DFT results

| Formula | Symmetry | System | Theory | Remark | Electron affinity [eV] |
|---|---|---|---|---|---|
| Sn2HfSiO6 | R3 | two-dimensional crystal, 4L | HSEsol | doubtful | 2.19 |
| Tl2RuCl2Br4 | C2/m | (110) surface plane, thickness t = 22.6 Å | hybrid DFT (HSE06) | doubtful: this k-mesh is coarse for a metal | 5.58 |
| InSbO3 | R3m | (11-20) surface plane, thickness t = 5.9 Å | DFT-LDA | doubtful: the cells may differ in a second way, such as a distortion that only some of them made, so their differences needn't come from the stated change | 4.14 |
| Pt2Se3Te | - | two-dimensional crystal | DFT-LDA | - | 5.02 |
| N2S3Cl2 | - | As-on-S substitution (AsS) (site 3 of 3) in a sheet, 1 in every 15 substituted | DFT (r2SCAN) | doubtful | 4.83 |
| Sc2CF2 | R-3m | two-dimensional crystal, 2L | HSE06+D3 | - | 3.48 |
| Zn3Se2Te | I-4m2 | (100) surface plane, thickness t = 8.2 Å | hybrid DFT (HSE06) | - | 3.41 |
| Ba2AgAuAs2 | P-6m2 | (11-20) surface plane, thickness t = 6.8 Å | DFT (r2SCAN) | - | 3.48 |
| Sc3BiS6 | P21/m | (010) surface plane, thickness t = 7.5 Å | DFT (PBEsol) | - | 4.27 |
| BeCN2 | I-42d | (110) surface plane, thickness t = 13.6 Å | r²SCAN+D4 | - | 2.01 |
| AuAlClBr3 | - | S substituting for Br (site 2 of 3) in a sheet, 1 in 18 | HSEsol | doubtful | 5.91 |
| CaMgF4 | C2/c | (110) surface plane, thickness t = 9.6 Å | GAM | - | 1.08 |
| Cs2Al2P2S | C2/m | (010) surface plane, thickness t = 7.9 Å | TASK | - | 0.76 |
| Hf3S5Te | P31m | two-dimensional crystal, 2L | rVV10 | doubtful | 5.07 |
| Sb2S3 | P21/m | two-dimensional crystal, 3L | DFT-LDA | - | 4.23 |
| AsSe2 | C2/m | two-dimensional crystal, 2L | HSE12s | - | 4.10 |